First-principles data

Within N12, a Ge-on-Fe substitution in LiLa2FeO6 (No. 148) (1 of 4 replaced) (remark: not the ground state) is found to have a substitution energy of -0.78 eV. An As-on-Se substitution (site 3 of 5) in Mo3VSe7Te (No. 8) (1 of 28 replaced) was studied in rVV10, where its substitution energy equals 1.22 eV. A Se-on-Br substitution in hexagonal LaBr3 (1 of 18 replaced) was studied in r2SCAN, where its substitution energy equals 2.34 eV. Within r2SCAN, Mo substituting for Nb (site 1 of 5) in TiNb10 (C2/m) (1 in 30) is found to have a substitution energy of -0.24 eV. Within PET-OMat-S (machine-learned potential), Ga substituting for In (next to 4 N) in In3AlN3P (P3m1) (1 in 12) is found to have a substitution energy of -0.76 eV. Within r2SCAN+D3(BJ), a S-on-Se substitution (site 3 of 7) in Nb2W2Se7Te (No. 1) (1 of 14 replaced) is found to have a substitution energy of -0.44 eV. Within r2SCAN+SOC, a Pb-on-Bi substitution in Fr2AgBiI6 (No. 225) (1 of 4 replaced) (remark: doubtful: it includes the strain energy of another functional's geometry) is found to have a substitution energy of -0.22 eV. A Ge-on-Al substitution in Hf3Rh2Al3 (No. 189) (1 of 9 replaced) was studied in PBEsol, where its substitution energy equals -0.23 eV. An As-on-S substitution (site 3 of 3) in Sn4S3Se3Te2 (No. 6) (1 of 6 replaced) was studied in r2SCAN+D3(BJ), where its substitution energy equals 1.17 eV. Within PBEsol, a Br-on-O substitution (6-fold site) in antiferrodistortive SrTiO3 (1 of 24 replaced) is found to have a substitution energy of 5.00 eV. A Sr-on-Bi substitution in Bi2O2Te (No. 139) (1 of 10 replaced) was studied in HSE06 (remark: doubtful: it includes the strain energy of another functional's geometry), where its substitution energy equals -3.91 eV. Within PET-OMat-S (machine-learned potential), Sb substituting for Zn in Sr2ZnSi2O7 (P-421m) (1 in 4) is found to have a substitution energy of 3.33 eV. Within HSE06, a Zr-on-Y substitution in Mg5La2Y (No. 12) (1 of 4 replaced) is found to have a substitution energy of 0.87 eV. A Cd-on-Pd substitution in Y3Ir2Pd (No. 12) (1 of 4 replaced) was studied in r2SCAN, where its substitution energy equals 1.29 eV. Pb substituting for In (site 3 of 3) in Ba2Mg3In4Al (P-4m2) (1 in 16) was studied in r2SCAN+rVV10+SOC (remark: doubtful: it includes the strain energy of another functional's geometry), where its substitution energy equals -0.25 eV. An As-on-Si substitution in Nb4AlSiC2 (No. 187) (1 of 4 replaced) was studied in r2SCAN, where its substitution energy equals -0.32 eV. Within PBEsol, B substituting for C (site 2 of 6) in Al4Hf2ZrC6 (R3m) (1 in 24) is found to have a substitution energy of 2.01 eV. Within PBEsol, a Bi-on-vanadium substitution in ScVO4 (No. 15) (1 of 4 replaced) (remark: doubtful: two programs disagree under PBEsol) is found to have a substitution energy of 6.19 eV. Within r2SCAN, a Li-on-Cu substitution (4-fold site) in Cu4O3 (No. 141) (1 of 16 replaced) is found to have a substitution energy of -2.00 eV. A S-on-P substitution (next to 1 B) in Ga2B3P5 (No. 44) (1 of 15 replaced) was studied in PBEsol, where its substitution energy equals 0.23 eV. Ge substituting for In (next to 4 Sb) in In5P2AsSb2 (F222) (1 in 15) was studied in r2SCAN, where its substitution energy equals 1.20 eV. A Se-on-C substitution (4-fold site) in Al8C3N4 (No. 166) (1 of 12 replaced) was studied in PBEsol, where its substitution energy equals 0.85 eV. A Sb-on-Sn substitution (site 3 of 3) in AuCuSn2 (No. 2) (1 of 12 replaced) was studied in PBEsol, where its substitution energy equals 0.23 eV. Within r2SCAN+SOC, an Al-on-Sn substitution in NiAs-type SnCu (1 of 16 replaced) is found to have a substitution energy of -0.05 eV.